First-principles data

* zirconium oxysulfide (space group R3̄m, #166): r2SCAN+rVV10 density 4.59 g/cm³, cohesive energy 6.73 eV/atom [lab value: ZrOS (phase not stated): density 4.87 g/cm³]
* W₂Br₃Cl₃ (space group Pmma, #51): r2SCAN+U+rVV10 largest atomic moment 1.98 μB, magnetisation 0.00 T
* AgLi₂Sb (space group F4̄3m, #216): r2SCAN+rVV10 magnetic moment 0.00 μB/atom
* HfRb₂CsF₇ (space group P4/mbm, #127): r2SCAN magnetic moment 0.00 μB/atom
* Sb₂N₂H₅Cl₁₁ (space group P1, #1): r2SCAN+D3 formation energy -0.66 eV/atom
* TiMo2C3 (space group P63/mmc): HSE06 theoretical band gap 0.00 eV
* KNiCrF6 (space group P-31c), element: Ni: harmonic phonons (r2SCAN+U+rVV10, with PBEsol+U's Born charges) root-mean-square displacement of Ni along one axis at 0 K by r2SCAN+U 0.0444 Å, root-mean-square displacement of Ni along one axis at 298 K by r2SCAN+U 0.104 Å
* TiLaF₇ (space group Pmmn, #59): r2SCAN+rVV10 volume 12.6 Å³/atom
* CuPb₂TeO₆ (space group I4/m, #87): r2SCAN+rVV10 formation energy -1.17 eV/atom
* PtScSi (space group Pnma, #62): r2SCAN energy to give off solid Sc 2.36 eV per atom
* Mn2Th4P3N4 (space group I4/mmm): r2SCAN magnetic moment 0.00 μB/atom
* RbNaV2O6 (space group C2/c): r2SCAN volume 15.6 Å³/atom
* AlCoO₄H₂ (space group R3̄m, #166): r2SCAN+rVV10 volume 7.5 Å³/atom
* MnCoBa₂O₆ (space group P6₃mc, #186): r2SCAN+U density 6.38 g/cm³, energy above competing phases 53 meV/atom
* Ti₂MgI₆ (space group R3̄m, #166): r2SCAN+rVV10 formation energy -1.02 eV/atom
* MgNi2F6 (space group P42/mnm): r2SCAN+rVV10 magnetic moment 0.00 μB/atom